DFT results

| crystal | system | method | peak kinetic energy of any non-PKA atom (6.91 eV recoil) [eV] | peak kinetic energy of any non-PKA atom (9.95 eV recoil) [eV] | peak kinetic energy of any non-PKA atom (11.9 eV recoil) [eV] | peak kinetic energy of any non-PKA atom (14.3 eV recoil) [eV] | peak kinetic energy of any non-PKA atom (17.2 eV recoil) [eV] | peak kinetic energy of any non-PKA atom (20.6 eV recoil) [eV] |
|---|---|---|---|---|---|---|---|---|
| Sb$_{2}$Te$_{3}$ | recoiling Sb atom, tetradymite structure, PKA bonded to 6 Te, 140-atom supercell at 0 K, r2SCAN+rVV10 lattice, recoil about 3° off a bond axis, pointing away from that neighbour, 3° from the nearest bond direction, 127° from the c axis, impact parameter 0.2 Å with the Te atom 3.2 Å ahead | r2SCAN molecular dynamics | 4.1 | 6.4 | 8.0 | 9.9 | 12.4 | 15.2 |